{"compound": "TlBaBi2Nb3O12", "space_group": "R32", "system": "(0001) surface", "method": "r²SCAN", "surface energy [J m-2]": 0.10}